r2SCAN run on Cd4SSe2Te [No. 115] finished: Debye temperature ΘD from the average sound velocity = 182.2 K
PBEsol run on CdNiPbRh [No. 216] finished: wavenumber of the lowest-lying optical phonon at the Brillouin zone centre (negative if imaginary) = 94.94 cm⁻¹